At the ωB97M-V//ωB97X-D3(BJ) level, gas-phase ligand exchange between W(CH3)3Cl3 and Al(CH3)3 to form W(CH3)4Cl2 and Al(CH3)2Cl (remark: not checked against measurements) shows an enthalpy barrier at 298 K with respect to the free reactants on the singlet potential energy surface of -35.8 kJ/mol.

At the PW6B95-D3(BJ)//ωB97X-D3(BJ) level, the protonolysis reaction PtF6 + HN(CH3)2 → Pt(N(CH3)2)F5 + HF in the gas phase (remark: the same calculation in ωB97M-V missed its lab check on activation energies; strong spin-orbit coupling is left out) shows an enthalpy barrier at 298 K with respect to the free reactants on the triplet potential energy surface of -118.8 kJ/mol.

At the CCSD(T)//ωB97X-D3(BJ) level, the gas-phase reaction SiH2I2 + CH3CH2OH → SiHI2OCH2CH3 + H2 (remark: the same calculation in ωB97M-V missed its lab check on activation energies; its basis overbinds saddles with such heavy atoms, so the barrier is probably too low) shows an enthalpy barrier at 298 K with respect to the free reactants on the singlet potential energy surface of 112.3 kJ/mol.

At the ωB97M-V//ωB97X-D3(BJ) level, the gas-phase abstraction MoO2(acac)2 + OH → MoO2(CH3C(O)CHC(CH2)O)(acac) + H2O (acac: acetylacetonate) (remark: this method missed its lab check on activation energies) shows an enthalpy of activation at 298 K (doublet pathway, from separated reactants) of -10.8 kJ/mol.

At the ωB97M-V//ωB97X-D3(BJ) level, the addition RuOF4(g) + HF(g) → Ru(OH)F5(g) (remark: not checked against measurements; spin-contaminated) shows an enthalpy barrier at 298 K with respect to the free reactants on the triplet potential energy surface of 122.7 kJ/mol.

At the PBE0-D3(BJ)//ωB97X-D3(BJ) level, the formation of IrH(C2H5)I(CO)3 from IrH(CO)3 and CH3CH2I by gas-phase oxidative addition (remark: the same calculation in ωB97M-V missed its lab check on activation energies; backside and radical paths weren't searched) shows an enthalpy barrier at 298 K with respect to the free reactants on the singlet potential energy surface of 96.4 kJ/mol.

According to r2SCAN-D4//ωB97X-D3(BJ), the gas-phase protolysis NbH3Cp2 + CH3OH → NbH3(CH3O)Cp + CpH (remark: the same calculation in ωB97M-V missed its lab check on activation energies) has an enthalpy barrier at 298 K with respect to the free reactants on the singlet potential energy surface of 120.5 kJ/mol.

According to CCSD(T)//ωB97X-D3(BJ), the gas-phase protolysis SiH(CH3)3 + HBr → SiBr(CH3)3 + H2 (remark: the same calculation in ωB97M-V missed its lab check on activation energies; its basis overbinds saddles with such heavy atoms, so the barrier is probably too low) has an enthalpy barrier at 298 K with respect to the free reactants on the singlet potential energy surface of 125.3 kJ/mol.